[r²SCAN] Al3Nb (space group No. 139), vacancy-mediated In diffusion, replacing aluminum, with an aluminum-site vacancy as its partner: Q_Bader(In), lowest-energy state = -0.83 e, In magnetic moment in the lowest-energy configuration = 0 μ_B, relaxation volume Ω_rel of the lowest-energy state = 3.9 Å3, shortest In-Al distance in the lowest-energy state = 2.72 angstrom, shortest In-Nb distance in the lowest-energy state = 2.89 angstrom
[r²SCAN] added In atom in a-Ni50Zr50, inserted into the largest voids, then relaxed, average over sites (remark: a learned potential made the glass): Bader effective charge of In at the easiest hop's saddle, positive for electron loss = -0.67 e, volume of the Bader basin of In at the easiest hop's saddle = 23.2 Å3, magnetic moment of In at the saddle point of the lowest-barrier hop = 0 μ_B, distance from In to its nearest atom at the easiest hop's saddle = 2.56 angstrom
[r²SCAN] Nb4N3 (space group No. 139), vacancy-mediated In diffusion, replacing niobium, with a niobium-site vacancy as its partner: q_Bader(In) at the transition state = 1.07 e, In magnetic moment at the saddle point = 0 μ_B, relaxation volume ΔV_rel at the transition state = 1.4 Å3, shortest In-N interatomic distance at the saddle point = 2.27 angstrom, shortest In-Nb interatomic distance at the saddle point = 2.85 angstrom
[r²SCAN] InP, complex formed by a P antisite on the In site and a P antisite on the In site, charge -2, atom: In with 4 P at 2.51 to 2.60 Å, 4.1 Å from the defect: ground-state Bader charge of In = 0.78 e, defect-induced change in the Bader charge on indium = -0.04 e
[r²SCAN on r²SCAN+rVV10 geometries] OH/H-terminated Si(100)-(2×1) (one of each per dimer, all OH on the same side of the dimer row), In atom (bonded to 3 Cl, and to O of the surface) of intact adsorbed InCl3, coverage = 0.85/nm2 (remark: the surface is metastable, as it has a lower form; less sure, as electrons probably drifted into a level that the hole pulls down): Q_Bader of In (final state, incl. core-hole charge) = 2.04 e, Bader electrons gained by the adsorbate upon core-hole creation (overestimates the charge transfer) = 0.24
[r²SCAN] TiAlN2 (space group I41/amd), In migration by the vacancy mechanism, an ordered alloy, on N's site, paired with a vacancy of N: Q_Bader(In), lowest-energy state = -1.77 e, In magnetic moment in the lowest-energy configuration = 0.01 μ_B, relaxation volume Ω_rel of the lowest-energy state = 22.6 Å3, shortest In-Al distance in the lowest-energy state = 2.27 angstrom, shortest In-Ti distance in the lowest-energy state = 2.38 angstrom, shortest In-N distance in the lowest-energy state = 2.82 angstrom
[r²SCAN] CuAu-type GaInAs2, complex formed by a S dopant on an As site and an In vacancy, alternating In and Ga (001) planes (real alloy largely random), charge state -2: mean Bader charge on 2 In atoms at 4.2 Å from the defect centre = 0.68 e, Bader charge of one Ga atom 4.3 Å from the defect center = 0.64 e, Bader charge of one Ga atom 4.4 Å from the defect center = 0.64 e, Bader charge of one In atom 5.1 Å from the defect center = 0.68 e, mean Bader charge on 2 As atoms at 5.1 Å from the defect centre = -0.70 e, mean Bader charge on 2 Ga atoms at 5.2 Å from the defect centre = 0.64 e
[r²SCAN] TaC (space group Fm-3m), In on C's site: In Bader charge = -0.58 e, In magnetic moment = 0 μ_B, trace of the relaxation volume tensor = 18.1 Å3, minimum In-Ta distance = 2.51 angstrom, minimum In-C distance = 3.16 angstrom
[r²SCAN on r²SCAN+rVV10 geometries] pristine InAs(110), surface In atom (bonded to 3 As, and to S of the adsorbate; 0.2 Å below the adsorbate-free surface's top heavy atom) beside the adsorbed product of the step H2S → SH* + H* (H2S dissociates at a bond to H), coverage = 0.64/nm2 (remark: the product may have lower forms): ground-state Bader charge of In = 0.93 e, Q_Bader of In (final state, incl. core-hole charge) = 1.05 e
[r²SCAN] AlMo3 (space group No. 223), vacancy-mediated In diffusion, replacing molybdenum, with a molybdenum-site vacancy as its partner: Q_Bader(In), lowest-energy state = -0.21 e, In magnetic moment in the lowest-energy configuration = 0 μ_B, relaxation volume Ω_rel of the lowest-energy state = 0.8 Å3, shortest In-Al distance in the lowest-energy state = 2.70 angstrom, shortest In-Mo distance in the lowest-energy state = 2.88 angstrom
[r²SCAN on r²SCAN+rVV10 geometries] bare bixbyite In2O3(111), surface In atom (bonded to 6 O; 1.0 Å below the adsorbate-free surface's top heavy atom) beside reacted WF6 (split into F5W (on In and O) and F (on In)), coverage 0.56 per nm² (remark: other products may be lower): ground-state Bader charge of In = 1.96 e, Q_Bader of In (final state, incl. core-hole charge) = 2.41 e